| Formula | Theory | Interband contribution to ε_2 at 0.5 eV | Interband contribution to ε_2 at 0.75 eV | Interband contribution to ε_2 at 1 eV | Interband contribution to ε_2 at 1.25 eV | Interband contribution to ε_2 at 1.5 eV | Interband contribution to ε_2 at 2 eV |
|---|---|---|---|---|---|---|---|
| delta-WN | r2SCAN | 48 | 47 | 34 | 18 | 9.8 | 3.6 |